Task: estimate the r2SCAN+rVV10 result for Ag1 Ba2 Ir1 N1 (P4/mmm, no. 123).
Answer: average volume per atom 24.9 Å^3/atom

Task: estimate the r2SCAN meta-GGA result for MgS (Pmmn).
Answer: conduction-band effective mass along b 0.30 m0, m_e* along a 0.32 m0 and effective electron mass in the c direction 0.33 m0

Q: What does r2SCAN+rVV10 give for Ag1 Bi1 Cs1 Rb1 (P21/m, no. 11)?
A: The CBM effective mass is 0.26 m0.

Q: What does r2SCAN meta-GGA give for Sn6 Ta6 Zr1 (P6/mmm, no. 191)?
A: The real dielectric function ε_1(633 nm) is 2.6 and the Im(ε) at 633 nm is 21.

Q: What does r2SCAN meta-GGA give for Ba1 Pd4 Si2 Sr1 (P-6m2, no. 187)?
A: The shear modulus is 23.1 GPa, the modulus of elasticity in tension is 62.8 GPa, the Poisson's ratio ν is 0.36, the D_calc is 6.71 g/cm3, the bulk modulus (K) is 72.5 GPa and the universal anisotropy index A^U is 0.67.

Q: What does r2SCAN meta-GGA give for Ag2 Al5 Ga5 (C2/m, no. 12)?
A: The Ag 4d projected DOS at the Fermi level (states/eV per Ag atom) is 0.074, the Ga 4s projected DOS at the Fermi level (states/eV per Ga atom) is 0.11, the Ga 4p projected DOS at the Fermi level (states/eV per Ga atom) is 0.28 and the Al 3p projected DOS at the Fermi level (states/eV per Al atom) is 0.22.

Q: What does r2SCAN meta-GGA give for SrY2Ir9 (R-3m)?
A: The d_NN(Ir–Ir) is 2.62 Å, the d_NN(Y–Ir) is 3.05 Å and the d_NN(Sr–Ir) is 3.08 Å.

Q: What does r2SCAN meta-GGA give for S4 Sc2 Sr1 (Pnma, no. 62)?
A: The elastic stiffness constant C44 is 50.6 GPa, the elastic stiffness constant C55 is 36.2 GPa and the elastic stiffness constant C66 is 40.1 GPa.

Q: What does r2SCAN meta-GGA give for Ag2 Ba3 Ga2 (C2/m, no. 12)?
A: The reflectance (λ = 450 nm) is 39 %, the reflectance (λ = 550 nm) is 46 %, the reflectance (λ = 633 nm) is 50 % and the reflectance (λ = 650 nm) is 50 %.

Q: What does HSE06 hybrid DFT give for NaLiThF6 (P42nm)?
A: The calculated band gap is 8.90 eV.

Task: estimate the r2SCAN meta-GGA result for Au2 Ga4 Sr1 Y1 (Amm2, no. 38).
Answer: resistivity × MFP, worst axis 28.3 ×10⁻¹⁶ Ω m²

Q: What does r2SCAN meta-GGA give for Am4 O10 Zr1 (R-3m, no. 166)?
A: The net magnetization is 1.33 μB/atom.

Q: What does r2SCAN meta-GGA give for As1 La1 Pd1 (P63/mmc, no. 194)?
A: The average volume per atom is 22.4 Å^3/atom.

Task: estimate the r2SCAN+rVV10 result for (C4H10N2)(C6H6O2) (P-1, no. 2).
Answer: 2p orbital population per N atom (occupied states) 3.6 and centre of gravity of the occupied N 2p states with respect to the top of the valence band -5.10 eV

Q: What does r2SCAN meta-GGA give for Fe1 Ta2 (I4/mmm, no. 139)?
A: The d_NN(Ta–Fe) is 2.67 Å.

Task: estimate the r2SCAN meta-GGA result for Dy1 Mg3 (Fm-3m, no. 225).
Answer: formation energy -0.10 eV atom⁻¹